| crystal | case | theory | remark | quadrupole coupling C_Q of ¹¹⁵In [MHz] | field-gradient asymmetry η |
|---|---|---|---|---|---|
| underdense amorphous InGaZnO4 of density 4.75 g/cm³ | In atom (with a share of the trapped electrons; neighbours O at 2.15, 2.18 and 2.19 Å; nearest metal Ga at 2.77 Å; 1.6 Å from the defect) at an O vacancy (charge 0; the missing O was bonded to 1 In and 1 Ga; nearest metals In at 1.6 Å, Ga at 1.6 Å, In at 3.2 Å, Zn at 3.6 Å and Ga at 3.8 Å) | LAK on r2SCAN geometries | such values missed their lab check, which had only other elements; a learned potential made the glass | -316 | 0.66 |